Calculated properties

Ta at the Ru(0001)/Si-terminated 3C-SiC(111) coincidence interface, 1 solute per 0.76 nm², 4:3 surface unit cell match, twist angle 30°, SiC strain 1.4% and 1.4% by r2SCAN (remark: not checked against measurements; an idealized interface, with no sites tried inside the SiC; a lower, rearranged form on a fracture surface isn't counted; includes a transfer of charge that parted faces wouldn't have) => free-surface segregation energy of a substitutional solute in bulk ruthenium, segregated to the SiC fracture surface (negative if bound) 2.14 eV
AlH3F* → AlH2F* + H* on the Al-terminated Al3Ti(110) surface by harmonic transition-state theory on rev-vdW-DF2 (remark: this method missed its lab check on barriers) => base-10 logarithm of the forward reaction rate constant in s⁻¹ at 200 °C 12.9, base-10 logarithm of the forward reaction rate constant in s⁻¹ at 300 °C 12.9, base-10 logarithm of the forward reaction rate constant in s⁻¹ at 400 °C 13.0, log10(k_rev/s⁻¹) at 300 °C, per site at unit coverages 12.1
amorphous In-Ga-Zn-O (In:Ga:Zn = 2:1:1), O atom (bonded to 1 In and 2 Ga; 2.84 Å from the defect) at an O vacancy holding one H (charge +1; as H on metal; the missing O was bonded to 3 In and 1 Zn; nearest metals In at 1.9 Å, In at 2.2 Å, In at 2.3 Å, Ga at 3.5 Å and Zn at 3.5 Å) by r2SCAN (remark: not checked against measurements; a learned potential made the glass; includes a lasting rearrangement of the glass; without the cell's charged background, about 0.2 eV higher per unit of positive charge; with the core hole its sign may differ) => O 1s binding energy shift in the initial-state approximation, relative to the O mean in the pristine film 0.11 eV, ΔE_B(O 1s, initial state) with respect to the same site in the defect-free cell 0.22 eV
clean Mo(110), MoO2Cl2 adsorbed on a full inhibitor layer of trimethylamine (bound by NMe3 → C3H8N* + ½ H2; 3.3 per nm²), A = 1.54 nm², P = 10 Pa by transition-state theory on rev-vdW-DF2//r2SCAN+rVV10 (remark: not checked against measurements; with estimated vibrations) => log10 θ_eq of the intact molecule at 400 °C, neglecting reactions 0.0
MoO2Cl2/β-Ga2O3(010) adsorption system, bare surface, undissociated, 0.73 molecules/nm² by rev-vdW-DF2//r2SCAN+rVV10 (remark: not checked against measurements; the surface is metastable, as it has a lower form; at best metastable, as a reacted form is lower in r2SCAN+rVV10) => adsorption energy, negative when adsorption is favourable -2.76 eV
Dy2O3 (space group Ia-3, cubic), Cu in an interstitial position (Cu_i) by DD-RSH-CAM (remark: this charge state isn't settled) => shortest Cu–O separation, defect charge -2 2.12 Å
InGaZnO4 in the amorphous phase, O atom (bonded to 2 In, 1 Ga and 1 Zn; 3.68 Å from the defect) at an O vacancy (charge +2; the missing O was bonded to 1 Ga and 3 Zn; nearest metals Zn at 2.1 Å, Zn at 2.1 Å, Ga at 2.1 Å, Zn at 2.3 Å and Ga at 3.1 Å) by HSE06 on r2SCAN geometries (remark: such values missed their lab check; a learned potential made the glass) => NQCC C_Q for ¹⁷O -3.28 MHz
dimerized Si(100) slab (2×1 reconstruction, one terminal H per dimer atom), band of the Si-Cl stretch of Cl bonded to Si (mixed with the motion of the slab's own bonds; one mode per cell) at the reacting site after the step Si-H* + HfCl4 → Si-Cl* + HfHCl3, 1.2 nm² supercell by r2SCAN+rVV10 (remark: the product may have lower forms) => average interatomic distance in the bonds that stretch 2.083 Å, Cartesian interatomic force constant along the bond 13.2 eV/Å²
SiH3Br adsorbate on NbSi2(10-12), Si-terminated by detailed balance with unit sticking on optB88-vdW//rev-vdW-DF2 (remark: the same calculation in rev-vdW-DF2 missed its lab check on binding energies) => log10 of the desorption rate constant in s⁻¹ at 200 °C 7.9, log10 of the desorption rate constant in s⁻¹ at 300 °C 9.4, log10 of the desorption rate constant in s⁻¹ at 400 °C 10.5
gas-phase reaction of RhH(CO)3 with SiH4 giving the oxidative-addition product RhH2(SiH3)(CO)3 by collision-limit rate theory on CCSD(T)//ωB97X-D3(BJ) (remark: the same calculation in ωB97M-V missed its lab check on rates; no saddle was found, and the real rate may be far lower; may be far slower at low pressure) => log10 rate constant (upper bound, cm3 molecule-1 s-1, 100 °C, high-P limit) -9.4, log10 rate constant (upper bound, cm3 molecule-1 s-1, 200 °C, high-P limit) -9.3, log10 rate constant (upper bound, cm3 molecule-1 s-1, 300 °C, high-P limit) -9.3, log10 rate constant (upper bound, cm3 molecule-1 s-1, 400 °C, high-P limit) -9.4
a free-standing (-101) film of 12 cation layers cut from monoclinic (P21/c) Hf0.5Zr0.5O2, Hf and Zr in alternate planes, bare by r2SCAN+rVV10 (remark: the same calculation in HSE06 missed its lab check; the k-mesh can miss a band edge) => E_vac − E_VBM(bulk) averaged over both surfaces 6.88 eV
SiO on Si-terminated h-MoSi2(10-11) by r2SCAN+rVV10//rev-vdW-DF2 (remark: the same calculation in rev-vdW-DF2 missed its lab check) => surface binding energy of the adsorbate, E_b (negative if bound) -3.06 eV, reaction energy to form it from the gases H2O, SiH4 and H2 -1.30 eV
oxygen adatom on free-standing single-layer 1T-ZrS2 by HSE06 (remark: the defect holds the carrier little better than the perfect sheet does; the same atoms are lower as another defect; an unsure charge correction; a charge is only barely stable; such values missed their lab check) => (+1/+2) defect level above the top of the valence band 0.10 eV, (+1/+2) defect level below the bottom of the conduction band 1.95 eV, position of the +2/+1 defect transition level relative to E_vac -7.01 eV
gaseous NbF5(CO)⁻, doublet, anion of: carbonylpentafluoroniobium by ωB97X-D3(BJ) => zero point energy (ZPE) 0.470 eV, lowest harmonic vibrational frequency 59 1/cm, highest harmonic frequency ω_max 2080 1/cm
4H-SiC (P63mc) with Sn on 1.56% of the C sites (7.6×10²⁰ cm⁻³), periodic array of neutral dopants, site beside 4 Si (hexagonal), at the undoped r2SCAN lattice, site symmetry 3m, no spin-orbit coupling by r2SCAN (remark: not checked against measurements; another form is close in energy, and other methods may prefer it) => theoretical mean height above the valence band edge of the impurity band in the forbidden gap 0.79 eV, theoretical lower edge of the in-gap impurity band relative to the VBM 0.56 eV, theoretical maximum energy of the in-gap impurity band (IB), referenced to E_v 1.10 eV, electron filling of the in-gap dopant band 100 %, Sn-projected weight of the in-gap impurity band 33 %, weight of the in-gap impurity band on the neighbors of Sn 20 %
gaseous BBr3(CO)⁺, doublet, cation of: tribromo(carbonyl)boron by ωB97X-D3(BJ) => net Hirshfeld charge on the B atom 0.06 e, min. signed Hirshfeld charge on one Br atom 0.07 e, max. Hirshfeld charge on one Br atom 0.25 e, total Hirshfeld charge of the carbon monoxide ligand 0.37 e, Hirshfeld spin population ρ_spin(B) 0.02, minimum Hirshfeld spin population on any Br atom 0.00